Computed values

Sn2Ge3Te5 (space group R3m) by r2SCAN+rVV10 -> volumetric mass density 6.25 g/cc, decomposition energy ΔEd (compound minus competing phases) 27 meV/atom, cohesive energy (E_coh) 3.27 eV atom⁻¹
Sc2CuSi3 (space group P-6m2) by r²SCAN -> volumetric mass density 4.02 g/cc, decomposition energy ΔEd (compound minus competing phases) 95 meV/atom, cohesive energy (E_coh) 4.89 eV atom⁻¹, D(EF) 0.41 per eV per atom
BeBON (space group R3m) by r²SCAN -> calculated Eg 5.68 eV
AgFePt2O6 (space group C2/m) by r2SCAN+U -> volumetric mass density 7.45 g/cc, decomposition energy ΔEd (compound minus competing phases) 71 meV/atom
LiAuZn2 (space group Fm-3m) by r²SCAN -> formation energy per atom -0.38 eV atom⁻¹
CsBi(CO3)2 (space group C2/c) by HSE -> calculated smallest direct gap 5.74 eV
ScGa7N8 (space group Cm) by r2SCANh -> calculated Eg 3.32 eV
MgSc3CO3 (space group Pm-3m) by r²SCAN -> lowest plasma energy ħω_p over all polarisations 4.13 eV, ωp,mid/ωp,max (principal values) 1, flat-surface solar absorptance 57 %, visible light transmission (VLT) at 200 nm film thickness 9 %, −Re(ε)/Im(ε) at a wavelength of 555 nm 0.00, R(555 nm) 10 %